DFT results

At the rev-vdW-DF2 level, SiClN(C(CH3)(NCH3))(CH3) adsorbed on Si-terminated MnP-type RhSi(011) (axes b < a < c) (remark: this method missed its lab check) shows a formation energy referenced to gas-phase CH4, NH3, SiH4, HCl and H2 of 0.58 eV.
At the r2SCAN level, the (11-23)[1-100] symmetric tilt grain boundary in AlB2-type TiB2 (remark: not checked against measurements) shows a GBE of 3.234 J/m² and an interfacial excess volume per unit area of 0.28 Å.
According to HSE06, the Si-N pair (Si_Hf–N_O) in monoclinic HfO2 (No. 14) (charge +2, spin 1/2, on the O site with 3 Hf at a mean 2.08 Å, about C1 symmetry, nucleus: N with 1 O at 1.36 Å, 1 Si at 1.82 Å and 1 Hf at 2.22 Å, part of the defect and with the most spin) (remark: the sign means little, as η is near 1) has a C_Q(¹⁴N) of -5.15 MHz and a nuclear quadrupole coupling asymmetry η of 0.97.
At the a mean-field microkinetic model on r2SCAN+rVV10//rev-vdW-DF2 (worse than guessing on published processes) level, iridium thermal ALD on the Ir(111) surface by alternating IrCl(CO)3 and H2O2 pulses (doses: 10 Pa for 2 s then 100 Pa for 10 s, with 5 s purges) (remark: this model missed its lab check; the model has no sink for the precursor's carbon, so any that stays limits growth; no growth of Ir, with solid IrO2 favoured; that may be false, as this functional puts deposition too far uphill; not yet steady) shows a net growth per cycle (GPC) of Ir at 100 °C of 0.00 atoms/nm².
At the CCSD(T)//PBE0-D3(BJ) level, the gas-phase reaction TiBr4 + SiH4 → TiHBr3 + SiH3Br (remark: not checked against measurements) shows a reaction enthalpy ΔH_r at T = 298 K of 98.0 kJ mol⁻¹.
At the r2SCAN-D4//ωB97X-D3(BJ) level, the gas-phase ion-pair formation e⁻ + SiMe2(OH) → SiMe2⁺ + OH⁻ + e⁻ (remark: not checked against measurements) shows a thermochemical onset at 0 K of 10.37 eV.
According to ωB97M-V/SMD//B3LYP-D4, the aqueous Ge(OH)F2-OGe(OH)3 + HF reaction (Ge–O cleavage, GeO2 cluster model) (associative pathway, 3 additional explicit waters, etchant concentration 1 mol/L) (remark: this method missed its lab check; the change with temperature is unreliable) has a Gibbs free energy barrier at 80 °C (largest rise from the reactants or any preceding minimum, including off-path minima) of 43.7 kJ mol⁻¹ and a per-bond log10 TST rate (rate in s⁻¹) for 1 M etchant at T = 80 °C of 6.4.
According to DD-PBE0 + transition-state theory with r2SCAN prefactors, H_i defect in amorphous In-Ga-Zn oxide, cation ratio In:Ga:Zn = 1:3:2 (sample-averaged value) (remark: a learned potential made the glass; the activation energy is too high, to judge by measurements) has an E_a from an Arrhenius fit of the defect diffusivity over 100–400 °C, charge state +1 of 1.33 eV.
At the r2SCAN+rVV10 level, AlN(10-10) with one OH on each top Al and one H on each top N, with adsorbed SiH4 (non-dissociative adsorption, θ = 1.08 nm⁻²) (remark: the surface is metastable, as it has a lower form) shows a Bader charge on the adsorbate (net, positive for electron loss) of 0.01 e and a vacuum level shift upon adsorption of 0.03 eV.
At the transition-state theory on HSE06-D3(BJ)//r2SCAN+rVV10 (no better than guessing on published processes) level, the initial uptake of bis(ethylcyclopentadienyl)ruthenium after the inhibitor bis(dimethylamino)dimethylsilane (100 Pa; a full layer wherever it stays) on amorphous WO3 with 4.1 OH per nm² (a model of tungsten's native oxide) versus methylated amorphous SiO2 (a model of SiOCH), with 2.8 Si-CH3 and 1.4 OH per nm² (precursor at 10 Pa) (remark: r2SCAN+rVV10 missed its lab check on sticking probabilities; first steps on ideal surfaces, not a film's selectivity; one patch of a glass that a learned potential made; the slab may have a lower form; this approach missed its lab check on selectivity; uptake on SiOCH may be too high; uptake on oxidised W may be too low) shows a log₁₀ of the uptake selectivity ratio, oxidized W over SiOCH, at 150 °C of -28.3, a log₁₀ of the uptake selectivity ratio, oxidized W over SiOCH, at 250 °C of -23.8 and a log₁₀ of the uptake selectivity ratio, oxidized W over SiOCH, at 350 °C of -20.3.
At the r2SCAN+rVV10 level, a short-circuited IrAl/PbTiO3/IrAl (001) heterostructure with Ir-terminated IrAl and with PbTiO3 in the tetragonal P4mm phase (film: 17 cation layers, termination: PbO, electrodes: IrAl (CsCl prototype) strained to the film, model: abrupt single-domain) (remark: not checked against measurements) shows an electrode ε_2 (lower principal value, matched to film, tensile +) of -8.3 % and an algebraically larger principal strain of the electrode made commensurate with the film (compression negative) of -8.3 %.
At the r2SCAN level, a Zn atom (bonded to 4 O; 3.47 Å from the defect) at an O vacancy (charge +2; the missing O was bonded to 1 Ga and 3 Zn; nearest metals Zn at 2.1 Å, Zn at 2.2 Å, Zn at 2.3 Å, Ga at 2.4 Å and Zn at 3.5 Å) in amorphous Ga-Zn oxide (Ga:Zn = 1:5) (remark: such values missed their lab check; a learned potential made the glass; includes a lasting rearrangement of the glass) shows a ⁶⁷Zn quadrupole coupling C_Q (eQV_zz/h) of 22.1 MHz and an asymmetry parameter of the nuclear quadrupole interaction of 0.20.